Simulation summary

Within ωB97X-D3(BJ), gaseous Te(OiPr)2⁺ (doublet, cation of: diisopropoxotellurium) is found to have a Hirshfeld atomic charge of Te of 0.80 e, a least positive Hirshfeld charge on one isopropoxo ligand of 0.09 e, a most positive Hirshfeld charge on one isopropoxo ligand of 0.11 e, a Hirshfeld atomic spin population of tellurium of 0.70, a lowest Hirshfeld spin population on one isopropoxo ligand of 0.14 and a highest Hirshfeld spin population on one isopropoxo ligand of 0.16. Within HSE06, a vacant Ga site paired with Sn incorporated on the Ga sublattice (VGa–SnGa) in wurtzite GaN (charge 0, spin 1, about Cs symmetry, nucleus: N with 3 Ga at 1.92 to 1.93 Å, with the most spin, mean of 2 alike) is found to have an isotropic hyperfine parameter A_iso of ¹⁴N of 18.6 MHz, an axial part b of the ¹⁴N hyperfine interaction (A∥ = a_iso + 2b) of 19.5 MHz, a ¹⁴N NQCC of 4.25 MHz, a nuclear quadrupole coupling asymmetry η of 0.03, a Voronoi atomic spin population ρ of 0.861 electrons and an atomic s spin population ρs (PAW sphere) of 0.024 electrons. Within harmonic transition-state theory on RPBE//rev-vdW-DF2, cleavage of SiH2Cl2* into SiHCl2* + H* on a tetragonal WSi2(112) slab terminated by Si and pre-covered by 4.0 N(CH3)2 per nm² (surface cell area 1.24 nm²) (remark: the barrier may be too high, as the path starts above the reactants' lowest state; the reactant is unbound in this method, so this means little) is found to have a decadic logarithm of the forward rate coefficient in s⁻¹ at 200 °C of -7.7, a decadic logarithm of the forward rate coefficient in s⁻¹ at 300 °C of -4.4 and a decadic logarithm of the forward rate coefficient in s⁻¹ at 400 °C of -2.1. An ordered monolayer of the sulfonic acid C18H38O3S (R-SO3H → RSO3* + H*, R = octadecyl, H* on a surface anion) on pristine (1-102) face of the α polymorph of Al2O3 was studied in BEEF-vdW on rev-vdW-DF2 geometries (remark: this kind of calculation missed its lab check), where its surface density that minimises the energy per molecule, of the two values 2.74 and 4.11 equals 2.74 molecules/nm². interstitial O near the a-ZrO2/a-Al2O3 interface (within the a-Al2O3 film, 1.5 Å away from interface no. 1, (1 Al, 3 Zr)-coordinated at net charge +2, (3 Al, 1 Zr)-coordinated at net charge -2) was studied in HSE06 (remark: one site in one model; the defect moves or rebonds away from this site; its depth differs with its charge), where its spin-only total magnetic moment of the supercell, charge state +1 equals 1 μ_B, its d(O–Al), shortest bond of the O atom, q = +1 equals 1.866 angstrom, its q_IAO(O), charge state +1 equals -0.82 e and its maximum on-site spin moment from Hirshfeld partitioning, on O, charge state +1 equals 0.72 μ_B. Within optB88-vdW//rev-vdW-DF2, Hf(HCl)(NH2)Cl2* formation from Hf(NH3)Cl3* on Hf/N-terminated HfN(100) (remark: this method puts whole depositions too far uphill) is found to have a ΔE_rxn (species adsorbed separately) of 1.62 eV. An In atom (with a share of the trapped electrons; neighbours O at 2.04, 2.23, 2.25, 2.37 and 2.39 Å; nearest metal In at 2.87 Å; 1.96 Å from the defect) at an O vacancy (charge 0; the missing O was bonded to 3 In and 1 Ga; nearest metals In at 1.8 Å, In at 2.0 Å, Ga at 2.1 Å, In at 2.7 Å and Ga at 3.7 Å) in a-In-Ga-O (cation ratio In:Ga = 3:1) was studied in HSE06 ΔSCF on r2SCAN geometries (remark: not checked against measurements; a learned potential made the glass; it may ionize in a larger cell), where its In 3d core-level binding energy shift relative to the In average in the defect-free film equals -0.77 eV. Co migration by the vacancy mechanism in CuAl2 (space group I4/mcm) (starting from Co on Al's site and a vacancy of Al, whose lowest pair has Co moved to Cu's site, rich limits set by the pure elements or spontaneous vacancies, ignoring other compounds) was studied in RPBE on r2SCAN geometries (remark: the same calculation in r2SCAN missed its lab check; diffusion in real samples may be far faster), where its activation energy for diffusion including vacancy formation in the copper-rich limit equals 1.65 eV and its activation energy for diffusion including vacancy formation in the aluminum-rich limit equals 1.88 eV. Within harmonic transition-state theory on rev-vdW-DF2, the reaction H2O2* → OOH* + H* on Rh(111) precovered with 3.0 PF3 per nm² (1.01 nm² cell) (remark: this method missed its lab check on clean surfaces' barriers; only an estimate, as no saddle converged; further bonds break past the saddle) is found to have a decadic logarithm of the forward rate coefficient in s⁻¹ at 200 °C of 8.9, a decadic logarithm of the forward rate coefficient in s⁻¹ at 300 °C of 9.4 and a decadic logarithm of the forward rate coefficient in s⁻¹ at 400 °C of 9.8. Within r2SCAN+rVV10, the reaction Ti-O + NH3 → Ti-NH2 + H-O of one molecule with one Ti-O bond in a-SrTiO3 (attack on Ti with 5 O ligands, at one bond of length 1.77 Å selected for a low TS, leaving O attached to 1 Ti and 3 Sr at 91°, 100° and 147° relative to the bond) (remark: barely checked against measurements; a learned potential made the glass; other bonds change too; probably about 0.2 eV too low, to judge by coupled cluster on molecules; the search is unsure in glasses with a metal; includes the molecule's move from another atom, where it may react more easily; the attacked bond doesn't fully break) is found to have a barrier to reaction from the molecule's energetically most favourable state beside the bond of 0.31 eV. an O vacancy near the Al2O3/Ga-terminated GaAs(001) interface (5.9 Å into the amorphous Al2O3 from interface 2, the lower cation-terminated (001) face of GaAs against Al2O3, at a site bonded to 3 Al, Fermi level at the VBM of GaAs, against O2 molecules) was studied in r2SCAN (remark: one site in one model; not checked against measurements), where its defect formation energy in charge state +1 equals 5.79 eV and its defect formation energy in charge state 0 equals 6.50 eV. A Ru atom (in C6H8Ru; bonded to 4 C, and to O and 3 Ru of the surface) of reacted (benzene)(1,3-cyclohexadiene)ruthenium (split into C6H8Ru (on O and Ru) and C6H6 (with no bond to the surface)) on (2×2)-O/Ru(0001) (0.25 ML, hcp hollow) (surface coverage 0.99 nm⁻²) was studied in PBEsol ΔSCF on r2SCAN+rVV10 geometries (remark: its lab check passed, but had no case like this; other products may be lower; less sure for a transition metal in a compound), where its binding energy of the Ru 3d5/2 photoemission line (zero at the Fermi level, calibrated using one measured line) equals 279.64 eV and its Ru 3d5/2 chemical shift referenced to the substrate's own Ru 3d5/2 line equals -0.36 eV.